Simulation summary

tricarbonyl(1,3-cyclohexadiene)ruthenium adsorbed on α-cristobalite SiO2(101) with 4.9 single silanols per nm², coverage 0.61 × 10¹⁴ cm⁻², molecular state by ωB97M-V//r²SCAN+rVV10 (remark: the same calculation in r2SCAN+rVV10 missed its lab check) → Ead (negative values indicate attraction to the surface) -0.70 eV
aqueous half-reaction [Sn(C2O4)(OH)2(H2O)2] + 2 H⁺ + 2 e⁻ ⇌ [Sn(C2O4)(H2O)2] + 2 H2O, ligand, in any protonation state: oxalate by r²SCAN-D4/SMD//B3LYP-D4 with 12 explicit outer waters (remark: the method's mean absolute error on like measurements is 0.30 V) → E⁰ vs. standard hydrogen electrode 0.07 V
amorphous HfO2 with 6.7 OH per nm², reaction O-[C3H9Si]* + HfCp2Cl2 → O-Hf(C5H5)2Cl* + [C3H9Si]Cl (HfCp2Cl2 = dichlorobis(cyclopentadienyl)hafnium) at a full inhibitor layer of (dimethylamino)trimethylsilane (bound by SiMe3(NMe2) + H* → SiC3H9* + C2H7N; 2.5 per nm²), less one molecule per cell,, 1.19 nm² cell by r²SCAN+rVV10 (remark: one patch of a glass that a learned potential made) → partial charge of the reacting O atom at the transition state from Bader analysis -1.41 e, partial charge of the reacting Si atom at the transition state from Bader analysis 2.90 e, partial charge of the reacting Hf atom at the transition state from Bader analysis 2.32 e, partial charge of the reacting Cl atom at the transition state from Bader analysis -0.75 e
amorphous InGaZnO4 (cooled at 270 K/ps), Zn atom (bonded to 5 O; to 4 O without the defect; 3.49 Å from the defect) at interstitial H (charge -1; as a hydroxyl; nearest metals Zn at 2.5 Å, Ga at 2.8 Å, In at 2.9 Å, Zn at 3.0 Å and Ga at 3.1 Å) by LAK on r²SCAN geometries (remark: such values missed their lab check; a learned potential made the glass; metals trap two of the electrons, and in HSE06 such forms are almost never as stable as charge +1; includes a lasting rearrangement of the glass) → ⁶⁷Zn C_Q -19.4 MHz
bare Ru(0001), reaction RuCp2 → C10H9Ru* + H* (by C-H scission; RuCp2 = bis(cyclopentadienyl)ruthenium) at a full inhibitor layer of butanal (bound by butanal → C4H7O* + ½ H2; 3.8 per nm²), 1.57 nm² cell, gas at 10 Pa by transition-state theory on rev-vdW-DF2//r²SCAN+rVV10 (remark: not checked against measurements; the inhibitors move aside, over an unknown barrier; with estimated vibrations) → Arrhenius activation energy Ea with the adsorbed state as initial state, T = 250 °C 1.69 eV, log10(k/s⁻¹) from the adsorbed state at 250 °C -4.2, log10 of the back-reaction rate constant in s⁻¹ at 250 °C 0.3, log10 of the probability of reaction per gas-surface collision at 250 °C -15.7
Si(100)-2×1 with the dangling bond of every dimer atom saturated by one Cl, etch step (*O)(*Si)(*SiCl)SiCl + HCl(g) → (*O)(*SiCl)SiCl2 + *SiH (HCl breaking the Si-Si back bond; O inserted in one of its back bonds), in-plane cell area of 1.18 nm² by transition-state theory on RPBE//r²SCAN+rVV10 (remark: r2SCAN+rVV10 missed its lab check on barriers; a lower path may exist) → log10 of the forward rate per vacant site (s⁻¹) from the gas at a reactant partial pressure of 1 Torr and 25 °C -36.7, log10 of the forward rate per vacant site (s⁻¹) from the gas at a reactant partial pressure of 1 Torr and 250 °C -19.5, log10 of the forward rate per vacant site (s⁻¹) from the gas at a reactant partial pressure of 1 Torr and 600 °C -10.3
NH_ads → H_ads + N_ads on the (111) surface of rhodium by optB88-vdW//rev-vdW-DF2 (remark: the same calculation in rev-vdW-DF2 missed its lab check) → forward barrier Ea,fwd, referenced to the adsorbed reactant 1.23 eV
TaF5(ads) on nitrogen-terminated ε-TaN(10-11) by RPBE//rev-vdW-DF2 (remark: the same calculation in rev-vdW-DF2 missed its lab check; some starts fell apart, so it may be short-lived) → adsorption energy, with more negative values meaning stronger binding -2.04 eV, formation energy (reference species: Ta(s), HF(g), H2(g)) -7.30 eV
interstitial H near the interface of Al2O3 on As-terminated In0.5Ga0.5As(001), 9.2 Å into the In0.5Ga0.5As from interface 1, the upper As-terminated (001) face of In0.5Ga0.5As against Al2O3, bonded to 1 As + 1 In at charge +1, bonded to 1 Ga at charge -1 by HISS (remark: one site in one model; a metastable level in HSE06; its depth differs with its charge; the same calculation in HSE06 missed its lab check) → 0/-1 trap level above the In0.5Ga0.5As valence band edge 0.60 eV
wurtzite AlN [P63mc], As on the Al site, minimum-energy configuration at every charge state by DD-r²SCAN (remark: not checked against measurements) → relaxation volume of the defect with charge 0 7.1 Å^3, strain derivative of the formation energy in charge state 0 under tensile biaxial strain in the (001) plane -4 meV/%, ∂E_form/∂ε for [100] uniaxial loading with free lateral relaxation, tensile strain positive, charge 0 -1 meV/%
gas-phase dissociative ionization e⁻ + IrCp(CO)(NH3) → IrCp(NH3) + CO⁺ + 2 e⁻ by B2GP-PLYP-D3(BJ)//ωB97X-D3(BJ) (remark: not checked against measurements) → 0 K thermochemical limit for the reaction 17.20 eV
bare W(110) surface, reaction Si(OH)(OtBu)3 → Si(OtBu)3* + OH* (Si(OH)(OtBu)3 = tris(tert-butoxy)(hydroxy)silane), supercell area of 1.13 nm² by r²SCAN+rVV10 (remark: this method missed its lab check on barriers; crowded by its periodic images; the adsorbed molecule has a nearly broken bond; the saddle may be that of another motion) → activation barrier from the adsorbed state 0.09 eV
pristine Mo(110), O atom (in C5MoO5; bonded to C, and to 3 Mo of the surface) of the adsorbed product of the step Mo(CO)6 → Mo(CO)5* + CO*, surface coverage 0.89 nm⁻² by r²SCAN ΔSCF on r²SCAN+rVV10 geometries (remark: not checked against measurements; the product may have lower forms) → core-level shift (CLS) of O 1s, after addition of the surface's pre-adsorption work function, with respect to O bound to C in the free hexacarbonylmolybdenum(0) molecule -3.40 eV, initial-state part of the O 1s shift (relative to O bonded to C in gaseous hexacarbonylmolybdenum, after adding the adsorbate-free surface's work function) -0.22 eV, final-state (screening) part of the O 1s shift (relative to O bonded to C in gaseous hexacarbonylmolybdenum, after adding the adsorbate-free surface's work function) -3.18 eV
Cu [Fm-3m], free-standing 0.54 nm thick (100) film, thickness 3 ML, temperature 300 K, current direction [011] by DFT-r2SCAN (remark: not checked against measurements) → ballistic conductance per unit width G/W 8.96 G₀/nm, specific ballistic conductance Gb/A 1.29 ×10¹⁵ S/m², bulk-normalized ballistic conductance per area 1.10, conductivity normalised by its bulk value at the same constant τ 1.05
InAs (space group F-43m) doped with Te to 1.1×10²¹ cm⁻³ (6.25% substitution of As), ordered neutral dopants, r2SCAN+rVV10 lattice parameters of the pristine host, spin-orbit coupling neglected by HSE06 on r²SCAN geometries (remark: this method missed its lab check) → Moss–Burstein shift from rigid-band filling of the pure host to the same electron concentration 1.615 eV, optical effective mass m*_opt from rigidly filling the undoped host's conduction band with as many electrons 0.248 m₀, unscreened plasma frequency ħω_p (rigid-band model of the undoped host, same electron density) 2.48 eV
intermediate in the aqueous cleavage of the Hf-N bond of Hf(OH)3-NH2 (a cluster model of the oxidised surface of a nitride of Hf) by HCl, 3 further explicit waters, etchant at 1 mol/L, its parts already together, a path on which the metal first binds the new group; at this point: with the bond whole and a new group other than water on the metal by ωB97M-V/SMD//B3LYP-D4 → Wiberg index of the scissile Hf–N bond to the leaving group 0.34, IAO net charge q(Hf) of the central atom 1.61 e, q_IAO(leaving N) -0.80 e, Wiberg bond order (WBO) of the new hafnium–chlorine bond 0.60
diamond-cubic Ge [Fd-3m], P at a substitutional site adjacent to N at a substitutional site, at the measured lattice, charge 0, atom: Ge with 1 N at 1.94 Å and 3 Ge at 2.45 to 2.53 Å, 1.9 Å from the defect by DFT-r2SCAN → ground-state Bader charge of Ge 0.52 e, Δq_Bader(Ge) relative to the pristine bulk 0.52 e
gaseous Cr(O)HEt, name: ethylhydridooxochromium by ωB97M-V//ωB97X-D3(BJ) (remark: not checked against measurements) → first adiabatic ionization energy (cation relaxes to a rearranged structure) 6.23 eV
otherwise H-covered Si(110), reaction SiH2Cl2(g) → SiHCl2* + H* (dissociative adsorption; SiHCl2 goes to the Ge atom and H to the Si atom) at two bonded surface atoms (bare Si and bare Ge), 1.25 nm² cell by rev-vdW-DF2//r²SCAN+rVV10 (remark: r2SCAN+rVV10 missed its lab check on barriers) → activation energy from the adsorbed state 0.45 eV, transition state energy with respect to the isolated reactants 0.07 eV, barrier for the reverse reaction 1.96 eV, overall activation energy, largest rise from any state to a later one 0.45 eV
amorphous ternary oxide containing indium and gallium in a mole ratio of 1 to 1, O atom (bonded to 1 In and 2 Ga; to 2 In without the defect; 2.24 Å from the defect) at interstitial H (charge -1; as H on metal; nearest metals In at 1.7 Å, In at 2.0 Å, Ga at 3.2 Å, Ga at 3.5 Å and In at 3.5 Å) by LAK on r²SCAN geometries (remark: such values missed their lab check; a learned potential made the glass; usually not the lowest form at this charge; includes a lasting rearrangement of the glass) → ¹⁷O NMR quadrupolar coupling parameter C_Q 4.91 MHz
zinc-blende GaAs, Bi on the Ga site by G₀W₀@r²SCAN + r²SCAN relaxation energies (remark: spin-orbit coupling matters here, and is left out; a charge may not be stable; not converged with the cell's size; not checked against measurements) → (+1/+2) defect level above the top of the valence band 0.36 eV
HfZrO4 [Cmmm], C on the Hf site by r²SCAN with HSE06 band edges (remark: the host's gap may be too narrow; the carriers probably lie mostly on the host's atoms) → (-2/0) defect level above the top of the valence band 4.10 eV, (-2/0) defect level below the bottom of the conduction band 1.20 eV
alpha-phase Al2O3 with a clean exposed (0001) plane, ordered monolayer of the alcohol C18H38O (R-OH → RO* + H*, R = octadecyl, H* on a surface anion), 5.11 molecules per square nanometre, with 1 in the computational cell by r²SCAN+rVV10 on rev-vdW-DF2 geometries (remark: not checked against measurements) → per-molecule reaction energy ΔEr (from the uncoated surface and gaseous reactant, ΔEr < 0 favorable) -3.07 eV
W_Ga-H complex near the a-HfO2/a-InGa3Zn2O8 interface, 1.5 angstroms inside the InGa3Zn2O8 (amorphous) from interface 1 by HISS (remark: one site in one model; includes a wider rearrangement of the stack; not checked against measurements) → detachment energy of hydrogen as a free atom, with the charge state staying at +3 3.45 eV, detachment energy of hydrogen as a free atom, with the charge state staying at +2 2.28 eV, detachment energy of hydrogen as a free atom, with the charge state staying at +1 3.54 eV, detachment energy of hydrogen as a free atom, with the charge state staying at 0 2.96 eV, Eb(H) at EF = EV of a-InGa3Zn2O8 (vs. free H atom, Eb > 0 means bound) 7.06 eV, energy required to remove the H atom to a free atom, with the Fermi level at midgap of amorphous InGa3Zn2O8 5.15 eV